Simulation summary

Formula	Space group	Method	Result
La3Pd4Zn7	C2/m	DFT (r2SCAN)	zinc 3d occupation number per atom 10; occupied Zn 3d band centre relative to E<sub>F</sub> -7.38 eV
BaEuAg<sub>2</sub>Se<sub>2</sub>F<sub>2</sub>	P4mm	DFT (r2SCAN)	silver 4d occupation number per atom 9.9; occupied Ag 4d band centre relative to E<sub>F</sub> -5.37 eV; barium 5p occupation number per atom 5.9; occupied Ba 5p band centre relative to E<sub>F</sub> -14.20 eV; europium 5d occupation number per atom 0.8; occupied Eu 5d band centre relative to E<sub>F</sub> -5.49 eV
cysteine	P2<sub>1</sub>2<sub>1</sub>2<sub>1</sub>	r²SCAN+rVV10	nitrogen 2p occupation number per atom 3.9; centre of gravity of the occupied N 2p states with respect to the top of the valence band -6.94 eV; sulfur 3p occupation number per atom 4.3; centre of gravity of the occupied S 3p states with respect to the top of the valence band -2.04 eV
ScRhAl	P-62m	DFT (r2SCAN)	scandium 3d occupation number per atom 1.7; occupied Sc 3d band centre relative to E<sub>F</sub> -2.29 eV; rhodium 4d occupation number per atom 8.5; occupied Rh 4d band centre relative to E<sub>F</sub> -2.85 eV; aluminum 3p occupation number per atom 2.2; occupied Al 3p band centre relative to E<sub>F</sub> -3.09 eV
Zr<sub>4</sub>Bi<sub>2</sub>Sb	I-42d	DFT (r2SCAN)	zirconium 4d occupation number per atom 3.2; occupied Zr 4d band centre relative to E<sub>F</sub> -2.04 eV; bismuth 6s occupation number per atom 1.6; occupied Bi 6s band centre relative to E<sub>F</sub> -11.81 eV; bismuth 6p occupation number per atom 3.6; occupied Bi 6p band centre relative to E<sub>F</sub> -3.47 eV
Nb<sub>6</sub>GeSb	Pm-3	DFT (r2SCAN)	antimony 5s occupation number per atom 1.3; occupied Sb 5s band centre relative to E<sub>F</sub> -10.67 eV; antimony 5p occupation number per atom 3.3; occupied Sb 5p band centre relative to E<sub>F</sub> -4.22 eV
La<sub>2</sub>Rh<sub>3</sub>Ge<sub>5</sub>	Ibam	DFT (r2SCAN)	germanium 4s occupation number per atom 1.4; occupied Ge 4s band centre relative to E<sub>F</sub> -8.86 eV; germanium 4p occupation number per atom 2.7; occupied Ge 4p band centre relative to E<sub>F</sub> -3.36 eV
Y<sub>2</sub>Pt<sub>6</sub>Si	C2/m	DFT (r2SCAN)	yttrium 4d occupation number per atom 2.0; occupied Y 4d band centre relative to E<sub>F</sub> -3.41 eV; platinum 5d occupation number per atom 9.0; occupied Pt 5d band centre relative to E<sub>F</sub> -3.59 eV; silicon 3p occupation number per atom 2.7; occupied Si 3p band centre relative to E<sub>F</sub> -5.05 eV
V<sub>2</sub>MoCr<sub>8</sub>	C2/m	DFT (r2SCAN)	vanadium 3d occupation number per atom 3.9; occupied V 3d band centre relative to E<sub>F</sub> -1.39 eV; molybdenum 4d occupation number per atom 5.3; occupied Mo 4d band centre relative to E<sub>F</sub> -2.57 eV; chromium 3d occupation number per atom 5.1; occupied Cr 3d band centre relative to E<sub>F</sub> -1.98 eV
Ba2Pt6SnAs	C2/m	DFT (r2SCAN)	tin 5p occupation number per atom 2.9; occupied Sn 5p band centre relative to E<sub>F</sub> -3.71 eV; arsenic 4s occupation number per atom 1.6; occupied As 4s band centre relative to E<sub>F</sub> -12.36 eV; arsenic 4p occupation number per atom 3.7; occupied As 4p band centre relative to E<sub>F</sub> -4.74 eV
Y<sub>3</sub>PdSn<sub>2</sub>	Pnma	DFT (r2SCAN)	tin 5p occupation number per atom 3.3; occupied Sn 5p band centre relative to E<sub>F</sub> -2.20 eV
TlBi<sub>4</sub>F<sub>13</sub>	I-4	DFT (r2SCAN)	thallium 6s occupation number per atom 1.9; centre of gravity of the occupied Tl 6s states with respect to the top of the valence band -1.25 eV; thallium 6p occupation number per atom 0.4; centre of gravity of the occupied Tl 6p states with respect to the top of the valence band -3.40 eV; bismuth 6s occupation number per atom 1.9; centre of gravity of the occupied Bi 6s states with respect to the top of the valence band -7.64 eV
Th4SiPTe2	P2/m	r²SCAN+rVV10	thorium 6d occupation number per atom 2.8; thorium 5f occupation number per atom 0.5; occupied Th 5f band centre relative to E<sub>F</sub> -1.96 eV; silicon 3p occupation number per atom 2.8; occupied Si 3p band centre relative to E<sub>F</sub> -2.21 eV; phosphorus 3p occupation number per atom 3.5
GdPtAl	Pnma	DFT (r2SCAN)	aluminum 3p occupation number per atom 2.2; occupied Al 3p band centre relative to E<sub>F</sub> -3.07 eV
Cu<sub>5</sub>GaP	P4/mmm	DFT (r2SCAN)	copper 3d occupation number per atom 9.7; occupied Cu 3d band centre relative to E<sub>F</sub> -3.45 eV; gallium 4s occupation number per atom 1.4; occupied Ga 4s band centre relative to E<sub>F</sub> -7.32 eV; gallium 4p occupation number per atom 3.0; occupied Ga 4p band centre relative to E<sub>F</sub> -3.71 eV
PdCuAu<sub>2</sub>	P4/mmm	DFT (r2SCAN)	palladium 4d occupation number per atom 9.5; occupied Pd 4d band centre relative to E<sub>F</sub> -2.30 eV; copper 3d occupation number per atom 9.8; occupied Cu 3d band centre relative to E<sub>F</sub> -2.12 eV; gold 5d occupation number per atom 9.7; occupied Au 5d band centre relative to E<sub>F</sub> -4.36 eV